DFT results

At the r2SCAN+rVV10 level, the (11-2) surface plane of GdBi<sub>7</sub>MnGe<sub>7</sub>Te<sub>20</sub> [Cm, #8] shows a surface energy of 0.37 J/m2.
According to band alignment in G0W0 (on r2SCAN's bands), the (0001) surface plane of GaVO<sub>4</sub> [R-3, #148] has an ionisation energy by G0W0 of 10.50 eV and an electron affinity by G0W0 at the most stable face of 5.53 eV.
According to r2SCAN, Cs<sub>3</sub>Bi<sub>7</sub>O<sub>9</sub>Te<sub>3</sub> [P6<sub>3</sub>, #173] has a theoretical least direct gap of 1.73 eV.
At the r2SCAN level, TiWN<sub>2</sub> [P-6m2, #187] shows a shear modulus of 241 GPa and a Young's modulus of 584 GPa.